Q: What does PET-MAD-S 1.6 (machine-learned potential) give for TiTaGe2Si2 (F222)?
A: The formation energy is -0.4 eV/atom.